{"formula": "the gas-phase reaction GaMe3(PH3) → GaMe3 + PH3", "xc": "ωB97M(2)//PBE0-D3(BJ)", "remark": "this method missed its lab check", "bond dissociation enthalpy (BDE) at 298 K [kJ/mol]": 29.2}
{"formula": "gas-phase reaction MoBr2 → MoBr + Br", "xc": "CCSD(T)//PBE0-D3(BJ)", "bond dissociation enthalpy (BDE) at 298 K [kJ/mol]": 320.3}
{"formula": "gas-phase reaction BCl2I → BClI + Cl", "xc": "ωB97M(2)//PBE0-D3(BJ)", "remark": "not checked against measurements", "bond dissociation enthalpy (BDE) at 298 K [kJ/mol]": 491.0}
{"formula": "gas-phase reaction ReBr6 → ReBr5 + Br", "xc": "PBE0-D3(BJ)", "remark": "spin-orbit coupling is treated only roughly", "bond dissociation enthalpy (BDE) at 298 K [kJ/mol]": 61.8, "ΔS(298 K, 1 bar) for the reaction [J/(mol K)]": 138}
{"formula": "the gas-phase reaction HfCl3(NiPr2) → HfCl3 + NiPr2", "xc": "r2SCAN-D4//PBE0-D3(BJ)", "remark": "not checked against measurements", "bond dissociation enthalpy (BDE) at 298 K [kJ/mol]": 385.0}
{"formula": "gas-phase reaction HfI2 → HfI + I", "xc": "ωB97M(2)//PBE0-D3(BJ)", "remark": "not checked against measurements; spin-orbit coupling is treated only roughly", "bond dissociation enthalpy (BDE) at 298 K [kJ/mol]": 381.6}
{"formula": "gas-phase reaction GeMe3Br → GeMe2Br + Me", "xc": "ωB97M(2)//PBE0-D3(BJ)", "bond dissociation enthalpy (BDE) at 298 K [kJ/mol]": 340.3}
{"formula": "the gas-phase reaction Mn(thd)2 → Mn(thd) + thd", "case": "thd: 2,2,6,6-tetramethyl-3,5-heptanedionato", "xc": "PBE0-D3(BJ)", "remark": "not checked against measurements", "bond dissociation enthalpy (BDE) at 298 K [kJ/mol]": 441.1, "ΔS(298 K, 1 bar) for the reaction [J/(mol K)]": 225}